| Compound | Symmetry | System | Theory | Remark | E_f [eV/atom] | measured |
|---|---|---|---|---|---|---|
| S2Se4TaW2 | P3m1 | - | LDA | doubtful: it includes the strain energy of another functional's geometry | -0.83 | - |
| Hf2N (dihafnium nitride) | I4_1/amd | - | LDA | - | -1.52 | - |
| AlMg2Pt | P6_3/mmc | - | LDA | doubtful: it includes the strain energy of another functional's geometry | -0.71 | - |
| CaZrNb2O8 | I-4m2 | - | PBEsol | - | -2.97 | - |
| CdSnSeTe | Amm2 | - | rVV10 | - | -0.24 | - |
| Al4NiRh2 | R-3m | - | PBEsol | - | -0.81 | - |
| Ir4BSi | C2/m | - | r2SCAN+rVV10 | doubtful: it includes the strain energy of another functional's geometry | -0.22 | - |
| UPt2Al3 | P6/mmm | - | PBEsol | not the ground state | -0.69 | - |
| Ag3Ga2 | C2/m | - | HSE06 | - | 0.07 | - |
| VPO5 (vanadium oxyphosphate) | P4/nmm | - | LDA | doubtful: it relaxed to a cell whose proportions differ from the given one's by over 8% | -2.57 | VPO5 (phase not stated): formation enthalpy = -1658.5 kJ/mol, or -2.4556 eV/atom (298 K) |
| Hg2PbSe4Zn | R3m | - | r2SCAN | - | -0.40 | - |
| MnPd4Sc5 | P4/mmm | ferromagnetic order | PBEsol | - | -0.69 | - |